First-principles data

r2SCAN meta-GGA predicts that a (010)-oriented orthorhombic Ru₂WV₃ surface (Cmmm) (t_film = 19.1 Å) has an average nearest-neighbor distance of 2.560 Å, a z_max − z_min of the slab's atomic positions of 17.04 Å and a minimum interatomic distance of 2.416 Å.
HSE06 hybrid DFT predicts that a (100)-oriented tetragonal Au₆NiPd surface (I4/mmm) (t_film = 4.0 Å) has a total magnetic moment per atom of 0.1 Bohr magnetons per atom.
DFT (PBEsol) gives a Sn_{Ti} center in B2 RuTi (1 out of 16) a substitutional energy of 0.9 eV.
MS1 predicts that a Cu_{Ta}× center (next to 8 Al and 4 Cu) in tetragonal Al₅CuTa₂ (P4/mmm) (32-atom host supercell, chemical potentials taken from the elemental phases) (remark: doubtful: it includes the strain energy of another functional's geometry) has a formation enthalpy of 0.2 eV.
rVV10 gives orthorhombic SnZn₅Ca₃Li₃ (Imm2) a DOS within ~0.4 eV of EF of 0.496 states/eV per atom.
DFT (PBEsol) gives orthorhombic Hf₄ZnMgO₁₀ (Amm2) a formation energy from the elements of -3.2 eV atom⁻¹.
HSE06 hybrid DFT gives ScCuOS (P4/nmm) a CBM effective mass of 0.45 mₑ.
r²SCANh gives tetragonal silver zinc tin sulfide (I4̄2m) a theoretical largest energy gap near the Fermi level of 1.284 eV and a theoretical energy gap between occupied and unoccupied states of 1.284 eV.
BEEF-vdW gives a Pb_{In} center (4-fold site) in tetragonal SnIn₂CuAu₂ (P4̄m2) (1 out of 8) (remark: doubtful: it includes the strain energy of another functional's geometry) a substitutional energy of 0.3 eV.
HSE06 hybrid DFT gives a (010)-oriented monoclinic HgAg₂GeS₃Te surface (Cm) (t_film = 12.0 Å) a theoretical smallest direct gap of 1.816 eV.
HISS+SOC gives Tl2Cu2HfSe4 (C2/m) a theoretical smallest direct gap of 1.360 eV.
DFT (PBEsol) predicts that Mn8N (Fm-3m) (remark: doubtful) has a DOS within ~0.2 eV of EF of 0.852 states/eV per atom, a spin polarization near the Fermi level of -29.05 %, a G_VRH of 135.6 GPa, a VRH Young's modulus of 340.9 GPa, an elastic tensor component C11 of 349.0 GPa and an elastic tensor component C12 of 176.2 GPa.